Simulation summary

[SevenNet-l3i5 (machine-learned potential)] V₆NiSn in #200: longitudinal speed of sound in a polycrystal = 5.292 km/s, transverse speed of sound in a polycrystal = 2.202 km/s, elastic Debye temperature = 307.8 K
[DFT-LDA] Sn₃Si₃P₈ in #6: density of states within about 0.4 eV of the Fermi level = 0.194 states/eV per atom
[rSCAN] MnCu2Ga in F-43m: theoretical band gap = 0.0 eV
[EAM (force field)] Fe₂CoNi₈ in #12: shear modulus (Hill average) = 72.07 GPa, Young's modulus (Hill average) = 188.8 GPa, Poisson's ratio (Hill average) = 0.310, longitudinal speed of sound in a polycrystal = 5.471 km/s, transverse speed of sound in a polycrystal = 2.870 km/s, elastic Debye temperature = 429.1 K
[r²SCAN] Ta₂MoSe₂Te₄ in #156: density of states within about 0.2 eV of the Fermi level = 0.669 states/eV per atom
[PET-OMat-S (machine-learned potential)] Co₂HfZr₂S₈ in #12 (remark: without LO-TO splitting): top optical phonon = 381 cm⁻¹
[GGA-PBEsol] W3GaC2 in P63/mmc, -1.6% biaxial strain in the (0001) plane: density of states within about 0.4 eV of the Fermi level = 0.617 states/eV per atom, energy relative to the unstrained cell = 9.187 meV/atom, mean in-plane stress, positive in tension = -6.983 GPa
[r2SCAN+rVV10] NiHf in P31m: density of states within about 0.4 eV of the Fermi level = 0.818 states/eV per atom
[r²SCAN] MnWB in #127 (remark: doubtful): net moment = 0.6 μB per atom
[r²SCAN] CdY in Pm-3m: bulk modulus = 62 GPa
[r2SCAN+D3(BJ)] TaS₂ in #166, +2% uniaxial strain along [0001]: lattice constant a = 3.360 Å, lattice constant c = 36.59 Å, density = 6.822 g/cm³, mean distance to the nearest neighbour = 2.466 Å, shortest distance from S to its first shell of neighbours = 2.466 Å, longest distance from S to its first shell of neighbours = 2.466 Å [experiment: unstrained TaS2 (phase not stated): density 6.86 g/cm³; unstrained TaS2 (γ, C19 type, R-3m): a = 3.32 Å (X-ray diffraction)]
[vdW-DF] BaSrFe2O6 in P4/mmm: density of states within about 0.2 eV of the Fermi level = 0.221 states/eV per atom, largest spin moment on one atom = 2.913 μB